Computed values

Q: What does DFT (r2SCAN) give for the (041) face of Hf3Co2Si3 (Cmcm, orthorhombic)?
A: The surface energy is 2.2 J/m2.